Calculated properties

crystal	symmetry	system	functional	remark	result
SrMn₂Sb₂	P-3m1	-	GAM	-	largest spin moment on one atom 4.202 μB
ordered CdS₀.₅Se₀.₅(0 1 0) slab	Pmmn	11.0 Å thick	PET-OMAD-S (machine-learned potential)	-	surface energy 0.3 J/m2
Sn3Ge3Si8	R3m	neutral Sn vacancy (site 1 of 3), 42-atom cell, from the pure elements	DFT-PBEsol	doubtful: a label or description may not fit the structure that was computed	formation energy 1.6 eV
Si₅C₃	I-42m	-	DFT-PBEsol	-	volume 12 Å³/atom
MgZn7O8	C2	neutral Zn vacancy (site 3 of 4), 32-atom cell	DFT (r2SCAN)	-	mean outward shift of the defect site's first shell of neighbours 0.196 Å; largest shift of a host atom 0.220 Å
YBiSe(1 0 0) slab	P4/nmm	10.6 Å thick	hybrid DFT (HSE06)	-	calculated band gap 0.0 eV
CaMgPt2Al	-	(100) film, about 10 Å thick	vdW-DF3-opt1	doubtful	density of states within about 0.2 eV of the Fermi level 0.397 states/eV per atom
Zr₄PtGa(1 0 1) slab	P4/mcc	8.4 Å thick	DFT-PBEsol	-	surface energy 1.9 J/m2
Nb₁₃Au₃	Amm2	-	DFT (r2SCAN)	-	lattice constant a 6.706 Å; lattice constant b 9.259 Å; lattice constant c 9.206 Å
ordered SnS₁.₅Te₀.₅	P3m1	selenium atom occupying a sulfur lattice site (SeS) (site 3 of 6), substitution level 1/18	r2SCAN+D3(BJ)	-	density of states within about 0.4 eV of the Fermi level 0.206 states/eV per atom
CuSO4	P-42c	(101) surface, 11.8 Å film	PBEsol+DMFT	-	largest lasting moment of a d shell in the paramagnet 0.960 μB; largest instantaneous moment of a d shell 0.986 μB
Mg₆Pd₂Zn(11-20) slab	P-3m1	6.9 Å thick	rev-vdW-DF2	doubtful: it includes the strain energy of another functional's geometry	surface energy 0.9 J/m2
Zr₄PtCu	P4/mmm	-	MACE-MPA-0 (machine-learned potential)	-	shear modulus (Hill average) 58.89 GPa; Young's modulus (Hill average) 156.0 GPa; elastic constant C11 232.8 GPa; elastic constant C12 111.3 GPa; elastic constant C13 123.3 GPa; elastic constant C33 169.1 GPa
TaNi₂Al(1 1 0) slab	Fm-3m	6.3 Å thick	MGGAC	-	work function 4.6 eV
Ta₃V₂C₅(1 0 0) slab	C2/m	4.4 Å thick	r2SCAN+SOC	-	density of states within about 0.2 eV of the Fermi level 0.486 states/eV per atom
Ca₂MnRh₃	R-3m	-	hybrid DFT (HSE06)	-	density of states within about 0.4 eV of the Fermi level 0.354 states/eV per atom; largest spin moment on one atom 4.108 μB